DFT results

According to CCSD(T)//PBE0-D3(BJ), the gas-phase reaction GaMe3(PH3) → GaMe3 + PH3 has a BDE at 298 K of 29.0 kJ mol⁻¹. According to PBE0-D3(BJ), the gas-phase reaction HfPh4 → HfPh3 + Ph (remark: not checked against measurements) has a BDE at 298 K of 374.3 kJ mol⁻¹ and an entropy of reaction at 298 K and 1 bar of 191 J/(mol K). According to PBE0-D3(BJ), the gas-phase reaction SiCl2(NH2Me) → SiCl2 + MeNH2 (remark: not checked against measurements) has a BDE at 298 K of 115.4 kJ mol⁻¹ and an entropy of reaction at 298 K and 1 bar of 156 J/(mol K). According to CCSD(T)//PBE0-D3(BJ), the gas-phase reaction SnMe3(OCH2CF3) → SnMe3 + OCH2CF3 (remark: not checked against measurements) has a BDE at 298 K of 375.2 kJ mol⁻¹.